DFT results

| formula | symmetry | functional | QSGW direct band gap [eV] |
|---|---|---|---|
| AsF5 | P63/mmc | QSGW | 12.79 |
| Cd$_3$Se$_2$S | P3m1 | QSGW | 2.30 |
| ordered Mg$_{0.5}$Cd$_{0.5}$SnAs$_2$ | I$\bar{4}$ | QSGW | 1.09 |
| Ca3Zr2O7 | Cmcm | QSGW | 7.10 |